We ran transition-state theory on optB88-vdW//r2SCAN+rVV10 on tris(dimethylamino)silane adsorbed on a full inhibitor layer of (dimethylamino)trimethylsilane (bound by SiMe3(NMe2) → SiC5H14N* + ½ H2; 2.0 per nm²), less one molecule per cell, on W (110), bare (surface cell area 1.48 nm², p = 10 Pa) (remark: not checked against measurements; with estimated vibrations) and found that its log10 of the equilibrium fractional coverage by the intact molecule at 250 °C, ignoring reactions is -3.8.
When gaseous Si(NMe2)3(OiPr) (name: tris(dimethylamino)(isopropoxy)silane) is calculated with ωB97M-V without VV10//ωB97X-D3(BJ), the permanent dipole moment (PDM) is 0.98 D.
We ran scalar-relativistic r2SCAN on an isolated pair of neutral Ar and Sb atoms (lowest electronic state found, the interaction energy over the bare nuclei's repulsion) (remark: not checked against measurements) and found that its ratio of the interatomic potential to the unscreened nuclear Coulomb repulsion at 3.25 Å is 3.73e-05, its ratio of the interatomic potential to the unscreened nuclear Coulomb repulsion at 3.5 Å is 1.62e-05 and its ratio of the interatomic potential to the unscreened nuclear Coulomb repulsion at 3.75 Å is 5.73e-06.
When a Si dangling bond (backed by two Si and one O) near the interface of Al2O3 on Si(001) (0.6 Å into the Si from interface 1, the upper (001) face of Si against Al2O3, total charge +1, reaction: Si-H + H in a bond of the channel → bare Si + H2) is calculated with HISS (remark: one path at one site in one model; an end point may not be fully relaxed; the path dips below its end; the same calculation in HSE06 missed its lab check), the energy of reaction (final minus initial state) is 0.34 eV.
We ran r2SCAN-D4/SMD//B3LYP-D4 with 12 explicit outer waters on the deprotonation of [ZrCl₂(OH)₂(H₂O)₂] to [ZrCl₂(OH)₃(H₂O)]⁻ and H⁺ in aqueous solution (remark: the same calculation in ωB97M-V/SMD missed its lab check; the method's mean absolute error on like measurements is 2.6 log units) and found that its ionisation constant pKa at 25 °C is 1.2.
When the reaction Al(CH3CH(CH2)CH3)3Cl* + Ti(N(CH3)2)2Cl* → Ti(CH3CH(CH2)CH3)(N(CH3)2)2Cl* + Al(CH3CH(CH2)CH3)2Cl* on Al-terminated Al3Ti(110) is calculated with RPBE//rev-vdW-DF2 (remark: this method puts whole depositions too far uphill), the reaction energy relative to isolated adsorbed species, without coadsorbate interactions is 0.72 eV.
When an Mo adatom at a close-packed step on Mo(110) with Ta at alternate step-edge sites is calculated with r2SCAN+rVV10 (remark: the slab's magnetism may be an artefact; the added element's arrangement is assumed), the minimum Mo distance at the step's foot is 2.39 Å, the Bader atomic charge at the step foot is -0.19 e and the Hirshfeld spin moment, absolute value, at the step's foot is 0.00 Bohr magnetons.
We ran r²SCAN on a Ga atom (with a share of the trapped electrons; neighbours O at 1.89, 1.90, 1.95 and 2.19 Å; nearest metal Zn at 2.60 Å; 3.64 Å from the defect) at an O vacancy holding one H (charge -1; as H on metal; the missing O was bonded to 2 In and 2 Zn; nearest metals Zn at 1.8 Å, In at 2.1 Å, Zn at 2.1 Å, In at 2.4 Å and Ga at 3.3 Å) in InGaZnO₄ quenched into the amorphous state at 270 K ps⁻¹ (remark: a learned potential made the glass; it may ionize in a larger cell; metals trap two of the electrons, and in HSE06 such forms are almost never as stable as charge +1) and found that its n_s(defect) − n_s(no defect) within the same atom's sphere is 0.05.
When the gas-phase DEA reaction AcOH + e⁻ → OAc⁻ + H (parent molecule: acetic acid) is calculated with CCSD(T)//ωB97X-D3(BJ) (remark: not checked against measurements), the thermodynamic energy threshold E_thr at 0 K is 1.42 eV.
When the C interstitial (Cᵢ) in tantalum nitride (P-6m2, No. 187) (C on the N site with the host atom pushed off it, p(CH₄) = p(H₂) = 1 bar, assuming no compound formation) is calculated with r2SCAN+rVV10 on rescaled r2SCAN geometries (remark: not checked against measurements), the log10 of the equilibrium concentration of dissolved C in atoms per host atom at 100 °C is -87.3, the log10 of the equilibrium concentration of dissolved C in atoms per host atom at 400 °C is -45.8 and the log10 of the equilibrium concentration of dissolved C in atoms per host atom at 800 °C is -26.3.
We ran transition-state theory on r2SCAN+rVV10 on the reaction O-[C4H12NSi]* + Mo(NtBu)2(NMe2)2 → O-Mo(NtBu)2(NMe2)* + [C4H12NSi]NMe2 (Mo(NtBu)2(NMe2)2 = bis(tert-butylimido)bis(dimethylamido)molybdenum) at a full inhibitor layer of bis(dimethylamino)dimethylsilane (bound by SiMe2(NMe2)2 + H* → SiC4H12N* + C2H7N; 2.1 per nm²) on amorphous SiO₂ surface with an OH density of 4.1 nm⁻² (surface cell area 1.45 nm², p = 10 Pa) (remark: not checked against measurements; from a constrained structure, not a true saddle; one patch of a glass that a learned potential made; the slab has a lower form; with estimated vibrations) and found that its log10 of the net rate per site in s⁻¹ at 150 °C, ignoring competing reactions is -24.3, its log10 of the net rate per site in s⁻¹ at 250 °C, ignoring competing reactions is -21.2 and its log10 of the net rate per site in s⁻¹ at 350 °C, ignoring competing reactions is -19.0.
When atomic H adsorbed on Ru(0001) precovered with 2.5 acac per nm² (1.59 nm² cell, acac: acetylacetonate) is calculated with optB88-vdW//rev-vdW-DF2 (remark: the same calculation in rev-vdW-DF2 missed its lab check on clean surfaces; the clean surface's cell may differ in width), the adsorption energy difference from the bare surface (positive if weaker) is -0.03 eV.
We ran HSE06 at r2SCAN's lattice on a C–Cl defect pair (C_Al–Cl_O) in alpha-alumina (R-3c, No. 167) (charge +2, C1 symmetry, local vibrational mode: the highest of 3, mainly a stretch of O-C) (remark: its lab check passed, but had no case like this) and found that its ω_harm is 1505 cm-1.
We ran DD-r2SCAN on an Al–Au defect pair (Al_Si–Au_Si) in diamond cubic silicon (N↑ − N↓ equivalent to 2 μB at q = 0 and 1 μB at q = -1) (remark: the spin is unsure; such values missed their lab check) and found that its vertical optical emission energy, conduction band to defect, charge 0 before capture is 0.43 eV, its vertical electron photoionization energy of the defect in charge state -1 is 0.70 eV, its vertical transition energy for radiative hole capture, initial charge state -1 is 0.45 eV and its vertical photoionization energy for hole emission from charge state 0 is 0.71 eV.
We ran RPBE//rev-vdW-DF2 on the reaction HCHO* → CH2* + O* on Si-terminated ZrSi2(021) (axes c < a < b) and found that its activation barrier relative to the adsorbed reactant is 0.84 eV and its transition-state energy referenced to the vapour-phase reactant is -0.40 eV.
When wurtzite Al₀.₇₅Sc₀.₂₅N containing 8.33 at.% gallium relative to total cations ((0001) film, equibiaxial strain +3%, one SQS realization, cell contents Al₃₂Sc₁₂Ga₄N₄₈) is calculated with DFT-LDA (remark: not checked against measurements), the low-frequency dielectric constant for E ⊥ c, clamped cell is 10.05 and the static dielectric tensor component ε_33 at fixed strain is 15.24.
We ran rev-vdW-DF2 on r2SCAN+rVV10 geometries on the reaction Si-N + H2O → Si-OH + H-N of one molecule with one Si-N bond in non-crystalline SiBCN with 8 atom % H (represented by Si₂₈B₂₄N₅₄C₈H₁₀) (single 1.84 Å bond picked for low TS energy, attacked Si 4-fold coordinated by N, leaving N 3-fold coordinated by Si with its other bonds at 108° and 129° to this one) (remark: the same calculation in r2SCAN+rVV10 missed its lab check on reaction energies; the glass is a bond-switching model; this glass's gap and easiest reactions may be those of defects) and found that its energy of the product minus that of the free molecule plus the empty glass is -1.81 eV.
When RhB (P63/mmc) (averaged over orientations, single crystal with fully diffuse surfaces) is calculated with PBEsol + a Boltzmann size-effect model (remark: not checked against measurements; its bulk resistivity comes from a calculation that missed its lab check), the resistivity of a 5 nm wide square wire at 295 K is 45.0 micro-ohm cm, the resistivity of a 10 nm wide square wire at 295 K is 26.4 micro-ohm cm, the resistivity of a 20 nm wide square wire at 295 K is 16.9 micro-ohm cm and the resistivity of a 50 nm wide square wire at 295 K is 11.1 micro-ohm cm.
We ran transition-state theory on optB88-vdW//r2SCAN+rVV10 (no better than guessing on published processes) on the initial uptake of (cyclopentadienyl)tris(dimethylamido)hafnium after the inhibitor butyl(dimethylamino)dimethylsilane (100 Pa; a layer with a one-molecule gap in each cell wherever it stays) on clean W(110) vs. amorphous SiO₂ with 4.1 OH/nm² (P_prec = 10 Pa) (remark: r2SCAN+rVV10 missed its lab check on sticking probabilities; first steps on ideal surfaces, not a film's selectivity; one patch of a glass that a learned potential made; the slab has a lower form; this approach missed its lab check on selectivity; uptake on SiO2 may be too high; uptake on W(110) is rough) and found that its log10(R_W(110)/R_SiO₂) for uptake at 150 °C is -0.5, its log10(R_W(110)/R_SiO₂) for uptake at 250 °C is -2.3 and its log10(R_W(110)/R_SiO₂) for uptake at 350 °C is -3.7.
We ran r2SCAN+rVV10 on tetragonal (P42/nmc) Hf0.5Zr0.5O2 with La on 12.5% of the cation sites and compensating vacancies on 3.12% of the O sites (stress-free, one quasi-random Hf14Zr14La4O62 cell) (remark: this method missed its lab check; the tetragonal cell is distorted, and is tetragonal only on average) and found that its mean static dielectric constant at fixed strain is 32.9, its lowest principal static dielectric constant at constant strain is 28.0, its middle eigenvalue of the static dielectric tensor at fixed strain is 32.4 and its largest principal static dielectric constant at fixed strain is 38.4.
We ran ωB97M-V//ωB97X-D3(BJ) on gaseous HfCp(OH)2 (name: (cyclopentadienyl)dihydroxohafnium) and found that its Hf 5d character of the excess-electron orbital in the relaxed anion is 45 %, its Hf 6s character of the excess-electron orbital in the relaxed anion is 36 %, its H 1s character of the excess-electron orbital in the relaxed anion is 5 %, its C 2p character of the excess-electron orbital in the relaxed anion is 4 %, its proportion of the added electron's orbital lying outside the occupied shells of the free atoms at the optimized anion geometry is 9 % and its rms radius of the anion orbital holding the extra electron after geometry relaxation is 2.3 Å.
When SiHCl₃* -> SiCl₃* + H* on RhSi(011) with the MnP structure, Si-terminated, in the b < a < c setting is calculated with r2SCAN+rVV10//rev-vdW-DF2 (remark: the same calculation in rev-vdW-DF2 missed its lab check), the activation barrier relative to the adsorbed reactant is 0.04 eV and the transition-state energy referenced to the vapour-phase reactant is -0.51 eV.
When rutile-phase TiO₂ ((100) film strained 50% of the way to the lattice of RhO2, space group Pnnm, the ideal rutile cell's axes) is calculated with DFT-LDA (remark: not checked against measurements; functionals disagree on whether it's polar; undoped rutile TiO2 comes out much too soft), the ionic dipole moment per unit volume from formal charges is 0.0 μC/cm².
We ran r2SCAN with a full core hole on an O atom (neighbours Ga at 1.83 Å (which has 4 O), In at 2.09 Å (5 O), In at 2.15 Å (5 O); 3.02 Å from the defect) at an O vacancy (charge 0; the missing O was bonded to 3 In and 1 Ga; nearest metals Ga at 1.5 Å, In at 1.8 Å, In at 2.4 Å, In at 3.3 Å and Ga at 3.3 Å) in amorphous In-Ga-O with In:Ga = 3:1 (remark: such values missed their lab check; a learned potential made the glass) and found that its shift in the O K-edge absorption threshold with respect to the same atom without the defect is -0.72 eV and its centre-of-gravity shift of the O K-edge absorption spectrum with respect to the same atom in the defect-free cell is 0.03 eV.